When Ge3Si2C in P3m1 is calculated with GFN1-xTB (tight binding) (remark: without LO-TO splitting), the ω_max(Γ) is 700 cm⁻¹. When ordered Sb2Te1.25S1.75 in Pm is calculated with TASK, the computed E_gap is 1.02 eV. We ran LDA on CrNi4 in I4/m and found that its density of states within about 0.4 eV of the Fermi energy is 1.341 states/eV per atom. We ran TM on PbZnSSe in P3m1 and found that its average volume per atom is 25.0 Å³/atom. We ran PBEsol on LuCoH6 in R-3m and found that its static ε_r is 44.9. We ran r2SCAN on Ni4MnGe3 in Im-3m (remark: not the ground state; without LO-TO splitting) and found that its ω_max(Γ) is 261 cm⁻¹. We ran r2SCAN+rVV10 on ordered PdAl0.25Ga0.75 in Im-3m and found that its E_f is -0.65 eV atom⁻¹. When CsIrTe2 in R-3m (+0.75% uniaxial strain parallel to [0001]) is calculated with r2SCAN+D3(BJ)-ATM, the average volume per atom is 30.7 Å³/atom. We ran r2SCAN+D3(BJ)-ATM on NaLa2TaS6 in R3 and found that its one-third of the trace of the high-frequency dielectric tensor is 6.584, its n_avg (long-wavelength limit, mean over directions) is 2.566 and its birefringence Δn (n_e − n_o) is -0.012. We ran BEEF-vdW on Ir2Cd3 in P-3m1 (remark: without LO-TO splitting) and found that its ω_max(Γ) is 199 cm⁻¹. We ran PET-OMat-S (machine-learned potential) on CdZn2SeTeS in Cm and found that its average volume per atom is 26.3 Å³/atom. We ran PBEsol on Ni5AlAs in P4/mmm and found that its E_f is -0.40 eV atom⁻¹. We ran r2SCAN on MgRhPdZn in F-43m and found that its a-axis lattice constant is 6.101 Å, its density ρ is 8.747 g/cm³ and its mean distance to the closest neighbouring atom is 2.642 Å. We ran r2SCAN on Mn3Co5RuBi3 in Imm2 and found that its E_f is 0.18 eV atom⁻¹. When Y3ScPt4 in P4/mmm is calculated with vdW-DF-cx (remark: doubtful), the density of states within about 0.2 eV of the Fermi energy is 0.511 states/eV per atom. We ran PBEsol on TaTiN2 in Pmma (with the lattice vectors of TaMoN2) and found that its computed E_gap is 0.00 eV. We ran HSE06 on Ti3Pt4 in I4/mmm (+1.6% uniaxial strain along [100]) (remark: without LO-TO splitting) and found that its ω_max(Γ) is 286 cm⁻¹. When ordered Zr0.25Ti0.75N in I4/mmm is calculated with PBEsol, the average volume per atom is 10.0 Å³/atom. When ordered Ge2.5Sn1.5C3 in Cm is calculated with r2SCAN, the density ρ is 5.757 g/cm³, the mean distance to the closest neighbouring atom is 1.909 Å, the lattice constant b is 3.283 Å, the unit cell dimension c is 4.859 Å and the average distance from the Sn site to its first coordination shell is 2.282 Å. We ran PET-MAD-S 1.6 (machine-learned potential) on ordered Ga1.5Al1.5BSb4 in R3m and found that its B_0 is 57 GPa. We ran LDA on NiGeF6 in R-3 and found that its computed E_gap is 1.01 eV. We ran revTPSS on V4CN3 in Cmm2 and found that its computed E_gap is 0.00 eV. When SrCu2Te2 in I4/mmm (-2.4% uniaxial strain parallel to [100]) is calculated with PBEsol, the lowest zone-center optical phonon frequency (negative if imaginary) is 43.31 cm⁻¹. When Pb3SnTe4 in R-3m is calculated with HSEsol, the computed E_gap is 0.89 eV. We ran r2SCAN+rVV10 on SrNiGe3 in I4mm and found that its average volume per atom is 18.8 Å³/atom. When SrCaMg4In2Sn2 in Amm2 is calculated with PET-MAD-S 1.6 (machine-learned potential), the B_0 is 39 GPa. When ordered SrCaMgAs1.5P0.5 in Cm is calculated with PBEsol, the polycrystalline longitudinal elastic wave velocity v_l is 4.838 km/s, the transverse sound velocity v_t of the polycrystalline aggregate is 2.890 km/s and the Debye temperature from elastic wave velocities is 324.2 K. When Rb2BeCdAs2 in P-4m2 is calculated with r2SCANh, the computed direct band gap is 1.322 eV. We ran r2SCAN on perovskite LiNiH3 and found that its average volume per atom is 6.7 Å³/atom. We ran BEEF-vdW on V4C2As3P in Pm and found that its average volume per atom is 15.1 Å³/atom. We ran PBEsol on Mg3HgSe2Te2 in R3m and found that its lowest zone-center optical phonon frequency (negative if imaginary) is 21.03 cm⁻¹. We ran PBEsol on InGa3NAs3 in Pm and found that its average volume per atom is 20.5 Å³/atom.